Calculated properties

bare Ru(0001) versus amorphous HfO2 with 6.7 OH per nm², initial uptake of (cyclopentadienyl)tris(dimethylamido)hafnium with no inhibitor, precursor at 10 Pa / transition-state theory on rev-vdW-DF2//r2SCAN+rVV10 (no better than guessing on published processes) (remark: this method missed its lab check on sticking probabilities; first steps on ideal surfaces, not a film's selectivity; one patch of a glass that a learned potential made; this approach missed its lab check on selectivity; uptake on Ru(0001) may be too high) / log10 of the uptake rate on Ru(0001) over that on HfO2 (150 °C) 0.0 / log10 of the uptake rate on Ru(0001) over that on HfO2 (250 °C) 0.0 / log10 of the uptake rate on Ru(0001) over that on HfO2 (350 °C) 0.3